Cs2AuBr [P4/mmm] | SevenNet-l3i5 (machine-learned potential) | isotropic shear modulus μ (Hill approximation) 5.20 GPa | VRH Young's modulus 13.80 GPa | C11 23.48 GPa | C12 8.09 GPa | C13 8.52 GPa | C33 23.39 GPa
ScIn2AlN4 [Amm2] | DFT (PBEsol) | isotropic shear modulus μ (Hill approximation) 57.69 GPa | VRH Young's modulus 153.4 GPa | νH 0.330 | polycrystalline longitudinal elastic wave velocity vl 6.498 km s⁻¹ | transverse elastic wave velocity in the polycrystal 3.275 km s⁻¹
ordered AlP0.6Sb0.4 [I-4m2] | DFT (PBEsol) | isotropic shear modulus μ (Hill approximation) 36.73 GPa | VRH Young's modulus 94.03 GPa | C11 129.9 GPa | C12 31.98 GPa | C13 54.36 GPa
AuCdAlTe3 [Cm] | DFT (PBEsol) | isotropic shear modulus μ (Hill approximation) 16.79 GPa | VRH Young's modulus 45.28 GPa | νH 0.348 | polycrystalline longitudinal elastic wave velocity vl 3.357 km s⁻¹ | transverse elastic wave velocity in the polycrystal 1.619 km s⁻¹ | elastic Debye temperature θD 172.3 K
NbCo2Ni [P4/mmm] | MACE-MPA-0 (machine-learned potential) | isotropic shear modulus μ (Hill approximation) 123.2 GPa | VRH Young's modulus 317.3 GPa | C11 373.9 GPa | C12 180.0 GPa | C13 191.0 GPa | C33 369.3 GPa
Mg3ZnGe4As8 [P1] | PET-OMat-S (machine-learned potential) | isotropic shear modulus μ (Hill approximation) 27.00 GPa | VRH Young's modulus 69.12 GPa | highest Γ-point phonon frequency of the simulation cell 288.6 1/cm | enthalpy of mixing ΔH_mix from the Pna21 end members ZnGeAs2 and MgGeAs2 5.041 meV per atom | νH 0.280 | polycrystalline longitudinal elastic wave velocity vl 4.562 km s⁻¹
Li2SnSe3 [Imm2] | SevenNet-0 (machine-learned potential) | isotropic shear modulus μ (Hill approximation) 9.32 GPa | VRH Young's modulus 24.87 GPa | νH 0.335 | polycrystalline longitudinal elastic wave velocity vl 3.093 km s⁻¹ | transverse elastic wave velocity in the polycrystal 1.542 km s⁻¹ | elastic Debye temperature θD 173.6 K
MnNiPdS6 [P312] | rVV10 (remark: not the ground state; doubtful: it relaxed to a cell whose proportions differ from the given one's by over 8%) | isotropic shear modulus μ (Hill approximation) 26.45 GPa | VRH Young's modulus 67.86 GPa | C11 156.3 GPa | C12 50.89 GPa | C13 30.77 GPa | C33 41.18 GPa
CsTlGeCl5Br [Imm2] | rev-vdW-DF2 | isotropic shear modulus μ (Hill approximation) 8.60 GPa | VRH Young's modulus 21.96 GPa | νH 0.277 | polycrystalline longitudinal elastic wave velocity vl 2.557 km s⁻¹ | transverse elastic wave velocity in the polycrystal 1.420 km s⁻¹
Ti4TaW3Al2 [P4mm] | MACE-MPA-0 (machine-learned potential) | isotropic shear modulus μ (Hill approximation) 68.08 GPa | VRH Young's modulus 177.9 GPa | C11 231.3 GPa | C12 133.7 GPa | C13 106.8 GPa | C33 224.5 GPa
SnGe4Se4Te [R3m] | DFT-LDA | isotropic shear modulus μ (Hill approximation) 32.02 GPa | VRH Young's modulus 79.07 GPa | C11 114.1 GPa | C12 25.50 GPa | C13 31.89 GPa
Ba2HfSe4 [I4/mmm] | SevenNet-l3i5 (machine-learned potential) | isotropic shear modulus μ (Hill approximation) 18.51 GPa | VRH Young's modulus 49.25 GPa | C11 90.54 GPa | C12 22.18 GPa | C13 28.33 GPa | C33 97.57 GPa
La2IrAg [R3m] | DFT (PBEsol) | isotropic shear modulus μ (Hill approximation) 19.69 GPa | VRH Young's modulus 52.92 GPa | C11 80.86 GPa | C12 46.88 GPa | C13 45.30 GPa | C33 73.32 GPa
Ta8Au [I4/mmm] | PET-OMat-S (machine-learned potential) | isotropic shear modulus μ (Hill approximation) 56.57 GPa | VRH Young's modulus 154.6 GPa | C11 251.8 GPa | C12 162.6 GPa | C13 166.7 GPa | C33 240.4 GPa
WCu4Al [Cmmm] | MACE-MPA-0 (machine-learned potential) | isotropic shear modulus μ (Hill approximation) 53.94 GPa | VRH Young's modulus 144.6 GPa | νH 0.341 | polycrystalline longitudinal elastic wave velocity vl 4.752 km s⁻¹ | transverse elastic wave velocity in the polycrystal 2.337 km s⁻¹ | elastic Debye temperature θD 332.0 K
In5Al2Sb7 [I-4m2] | PET-OMat-S (machine-learned potential) | isotropic shear modulus μ (Hill approximation) 19.67 GPa | VRH Young's modulus 50.66 GPa | C11 69.82 GPa | C12 17.74 GPa | C13 31.40 GPa | C33 57.22 GPa